Simulation summary

With GGA-PBEsol, we obtain for CsKLi$_2$Cd$_2$O$_4$ (Cm, #8) a volume per atom of 16 Å3/atom.
With GGA-PBEsol, we obtain for InAlPAs (Pmn21) a volume per atom of 24 Å3/atom.
With GGA-PBEsol, we obtain for the (11$\bar{2}$0) surface of Co$_5$Pd$_3$ (P3m1, #156) (5.2 Å film) a vacuum work function of 4.7 eV.
Calculations on Ti$_3$VSi$_8$ (C2, #5) with GGA-PBEsol yield a D(E) averaged from about 0.4 eV below to about 0.4 eV above E$_F$ of 0.393 states/eV per atom.
With GGA-PBEsol, we obtain for a neutral indium vacancy in Li$_2$InGaSe$_4$ (I$\bar{4}$, #82) (40-atom cell, from the pure elements) an E$_f$ of 4.5 eV.
Calculations on InAg6Al (P4/mmm) with r²SCAN yield a volume per atom of 18 Å3/atom.
With r²SCAN, we obtain for a neutral tantalum antisite on the molybdenum site (site 3 of 5) in TaMo$_{10}$ (C2/m, #12) (33-atom cell, Ta-rich) an E$_f$ of -0.6 eV.
With PBEsol+DMFT, we obtain for FeCo$_2$Ga$_4$ (I4/mmm, #139) a largest long-lived d-shell local moment in the paramagnetic state of 0.379 μB and a largest instantaneous d-electron local moment of 1.774 μB.